DFT results

Zr6AuSn (Pm-3, No. 200), Sb dopant on a Sn site, 1 in 4; MS-PBEl (remark: doubtful: it includes the strain energy of another functional's geometry); substitution energy E_sub: -0.21 eV
In4P2AsSb (Cm, No. 8), neutral interstitial Cu, 32-atom cell; r2SCAN; max. displacement of host atoms: 0.167 Å
gamma-InSe (R3m), Li substituting for In (site 1 of 2), 25% Li; HSE06+D3(BJ); calculated largest gap near E_F: 1.526 eV; calculated HOMO-LUMO gap: 1.526 eV; vs experimental value: undoped InSe (rhombohedral, R3m): band gap 1.32 eV (indirect)
RbGaCr2O8 (C2/m, No. 12), Ca dopant on a Rb site, 1 in 4; PBEsol; total spin magnetic moment of the cell: 1 Bohr magnetons; largest on-site spin moment: 0.235 Bohr magnetons
MoNiCu2 (P4mm, No. 99), (110)-oriented surface, 9.1 Å film; r2SCAN; electronic density of states near the Fermi level (within about 0.2 eV): 0.758 states/eV per atom
Bi3PS3 (P21/m, No. 11), (010)-oriented surface, 4.1 Å film; N12-SX; E_vac − E_CBM: 3.76 eV
NiPt (Pmc21, No. 26), Mn dopant on a Ni site (next to 6 Ni and 6 Pt), 1 in 12; PBEsol; electronic density of states near the Fermi level (within about 0.4 eV): 1.450 states/eV per atom; near-E_F spin polarization: -27.50 %; total spin magnetic moment of the cell: 12.22 Bohr magnetons; largest on-site spin moment: 3.204 Bohr magnetons
Zr2PtGe2 (P4/mbm, No. 127), neutral vacancy on the Zr sublattice, 30-atom cell, from the pure elements; PET-OMAD-S (machine-learned potential); formation energy: 2.08 eV
MoGeSi (P4/mmm), Pb substituting for Mo (next to 8 Ge and 2 Si), 1 in 8; SG4; electronic density of states near the Fermi level (within about 0.4 eV): 0.351 states/eV per atom
LuSBr (Pmmn, No. 59); DD-r2SCANH; calculated largest gap near E_F: 4.642 eV; calculated HOMO-LUMO gap: 4.642 eV
ordered Mg0.5Zn0.5Sc (P4mm, No. 99), (110)-oriented surface, 8.9 Å film; AM05 (remark: doubtful: it includes the strain energy of another functional's geometry); surface energy γ: 1.26 J/m^2
YAl2 (I41/amd, No. 141); mBEEF; electronic density of states near the Fermi level (within about 0.4 eV): 0.478 states/eV per atom
Ta5Si3N (P63/mcm), V substituting for Ta (17-fold site), 5% V; PBEsol; electronic density of states near the Fermi level (within about 0.4 eV): 0.391 states/eV per atom
K4Y2Sb2Se7I (P1), middle pair; mBEEF (remark: doubtful: it includes the strain energy of another functional's geometry); pairwise interaction energy ΔE_int (positive = repulsive): -0.554 eV
Au9AgIn2 (P4/mmm), neutral In interstitial, 24-atom cell; PBEsol; electronic density of states near the Fermi level (within about 0.4 eV): 0.311 states/eV per atom
Sr3AlO4F (I4/mcm, No. 140), Ca dopant on a Sr site (10-fold site), 1 in 12; HSE06 (remark: doubtful: it includes the strain energy of another functional's geometry); substitution energy E_sub: 0.37 eV